Computed values

With Meep, on r²SCAN, we obtain for rhombohedral ZrScN<sub>2</sub> (space group R-3m, #166) a wire-grid extinction ratio at 365 nm of 6.2 dB and a wire-grid transmittance at 365 nm of 80 %.
With r²SCAN+U, we obtain for LiNbO3-type zinc metatitanate a volume of 10.3 Å³ per atom.
Calculations on the (011) surface of Sc2Co3Si5 (space group Ibam) with r2SCAN yield a work function of 4.30 eV.
With BSE on r²SCAN, we obtain for Sm₃CuSiS₇ (space group P6₃, no. 173) (element: S, site: S3) a depth of the S K edge's first peak under the conduction band by the Bethe-Salpeter equation of -2.0 eV and a linear dichroism of the S K edge of 0.04 Mb.
Calculations on a hexagonal Ti<sub>4</sub>GaN<sub>3</sub>(10-12) slab (space group P6<sub>3</sub>/mmc, #194) with r2SCAN yield a surface energy of 2.10 J/m².
Calculations on NaCl-type indium phosphide with linear response in r²SCAN yield an electron-phonon coupling λ of 1.12.
With r2SCAN, we obtain for a trigonal In<sub>4</sub>HfC<sub>4</sub>(0001) slab (space group P-3m1, #164) a surface energy of 0.37 J/m².
Calculations on tetragonal VMg<sub>3</sub>O<sub>4</sub> (space group I4/mmm, #139) with r²SCAN+U yield a shear modulus of 128 GPa and a Young's modulus of 307 GPa.